Computed values

Calculations on C<sub>12</sub>H<sub>4</sub>Cl<sub>4</sub>S<sub>4</sub> (P2<sub>1</sub>/c, #14) (P = 1 GPa) with r2SCAN+D3(BJ) (remark: doubtful) yield a hole mass (harmonic mean over directions) of 4.768 m_e.
With mTASK, we obtain for Cs2SnCl2At2 (I4/mmm) a hole mass (harmonic mean over directions) of 0.369 m_e.